Simulation summary

According to r²SCAN+U, NiCoV4O12 (P1, triclinic) has a shortest V–O bond length of 1.64 Å, a shortest Ni–O bond length of 2.02 Å and a shortest Co–O bond length of 2.03 Å.

According to DFT-r2SCAN, HfZrSn4 (Amm2, orthorhombic) has a NN Sn–Sn separation of 2.95 Å, a shortest Hf–Sn bond length of 3.01 Å and a shortest Zr–Sn bond length of 3.01 Å.

According to r²SCAN+rVV10, CaAg2SiTe4 (I-42m, tetragonal) has a shortest Si–Te bond length of 2.51 Å, a shortest Ag–Te bond length of 2.78 Å and a shortest Ca–Te bond length of 3.11 Å.

At the r²SCAN+U level, Ag2PbNpI8 (P-1, triclinic) shows a shortest Ag–I bond length of 2.78 Å, a shortest Np–I bond length of 2.98 Å and a shortest Pb–I bond length of 3.22 Å.

At the DFT-r2SCAN level, Sc6Ni5Ag (Cmmm, orthorhombic) shows a shortest Sc–Ni bond length of 2.69 Å and a shortest Sc–Ag bond length of 2.81 Å.

At the DFT-r2SCAN level, CaPdAuGe (P4/nmm, tetragonal) shows a shortest Pd–Ge bond length of 2.50 Å, a shortest Au–Ge bond length of 2.60 Å and a shortest Ca–Au bond length of 2.99 Å.

According to DFT-r2SCAN, CsAlAs2O7 (P-1, triclinic) has a shortest As–O bond length of 1.65 Å, a shortest Al–O bond length of 1.90 Å and a shortest Cs–O bond length of 2.98 Å.

At the r²SCAN+rVV10 level, Rb3Nd2TbS6 (C2/m, monoclinic) shows a shortest Tb–S bond length of 2.79 Å, a shortest Nd–S bond length of 2.86 Å and a shortest Rb–S bond length of 3.30 Å.

According to DFT-r2SCAN, CaGeSi (C2/m, monoclinic) has a NN Si–Si separation of 2.40 Å, a shortest Ge–Si bond length of 2.48 Å and a shortest Ca–Si bond length of 3.09 Å.

At the r²SCAN+rVV10 level, CsTlPbS2 (C2/m, monoclinic) shows a shortest Pb–S bond length of 2.63 Å, a shortest Tl–S bond length of 2.70 Å and a shortest Cs–S bond length of 3.48 Å.

According to r²SCAN+rVV10, K2HfBr6 (Fm-3m, cubic) has a shortest Hf–Br bond length of 2.60 Å and a shortest K–Br bond length of 3.70 Å.

At the DFT-r2SCAN level, Ca3Pd2Zn4 (C2/m, monoclinic) shows a shortest Pd–Zn bond length of 2.53 Å and a shortest Ca–Zn bond length of 3.03 Å.